Calculations on trigonal ordered Hg<sub>0.25</sub>Mg<sub>0.75</sub>S<sub>0.75</sub>Se<sub>0.25</sub> (P3m1) with PET-OMat-S (machine-learned potential) yield a lowest optical phonon at the zone centre (negative if imaginary) of 30.98 cm⁻¹.
With r2SCAN, we obtain for orthorhombic HfBi<sub>2</sub>PbO<sub>6</sub> (Pmm2) a volume of 17.3 Å³ per atom.